Calculated properties

KFeCl4 (space group Pnna) / r²SCAN+U+rVV10 / me* (DOS) 32 m₀ / NC (300 K) 4.4e+21 per cm³ / E(next same-spin CB) − E(lowest CB) 0.00 eV / hole effective mass 13 m₀ / effective hole mass for density of states calculations 9.8 m₀ / effective density of states in the valence band at 300 K 7.7e+20 per cm³
Cs3Rh2O4 (space group Cmcm) / DFT (r2SCAN) / me* (DOS) 1.5 m₀ / NC (300 K) 4.4e+19 per cm³ / E(next same-spin CB) − E(lowest CB) 0.05 eV / energy separation to the opposite-spin conduction band minimum 2.12 eV / hole effective mass 4.0 m₀ / effective hole mass for density of states calculations 7.9 m₀
LiMnRuO6 (space group C2) / DFT (r2SCAN) / me* (DOS) 8.2 m₀ / NC (300 K) 5.9e+20 per cm³ / E(next same-spin CB) − E(lowest CB) 0.22 eV / hole effective mass 4.4 m₀ / effective hole mass for density of states calculations 4.6 m₀ / effective density of states in the valence band at 300 K 2.5e+20 per cm³
Ti2O(PO4)2 (space group P-1) / DFT (r2SCAN) / me* (DOS) 14 m₀ / NC (300 K) 1.2e+21 per cm³ / ΔE to next CB 0.00 eV / hole effective mass 11 m₀ / effective hole mass for density of states calculations 11 m₀ / effective density of states in the valence band at 300 K 8.8e+20 per cm³
Ba2PrRuO6 (space group C2/m) / DFT (r2SCAN) / me* (DOS) 1.6 m₀ / NC (300 K) 5e+19 per cm³ / E(next same-spin CB) − E(lowest CB) 0.44 eV / hole effective mass 3.1 m₀ / effective hole mass for density of states calculations 3.8 m₀ / effective density of states in the valence band at 300 K 1.9e+20 per cm³
ZrSnGe2O7 (space group C2) / DFT (r2SCAN) / me* (DOS) 5.3 m₀ / NC (300 K) 3e+20 per cm³ / ΔE to next CB 0.41 eV / hole effective mass 2.5 m₀ / effective hole mass for density of states calculations 5.3 m₀ / effective density of states in the valence band at 300 K 3e+20 per cm³
CaTi4O8 (space group C2/m) / r²SCAN+U / me* (DOS) 2.0 m₀ / NC (300 K) 7.1e+19 per cm³ / E(next same-spin CB) − E(lowest CB) 0.00 eV / energy separation to the opposite-spin conduction band minimum 0.05 eV / hole effective mass 2.8 m₀ / effective hole mass for density of states calculations 5.0 m₀
K3Co(NO2)6 (space group Fm-3) / r²SCAN+U / me* (DOS) 11 m₀ / NC (300 K) 9.2e+20 per cm³ / ΔE to next CB 0.00 eV / hole effective mass 14 m₀ / effective hole mass for density of states calculations 21 m₀ / effective density of states in the valence band at 300 K 2.5e+21 per cm³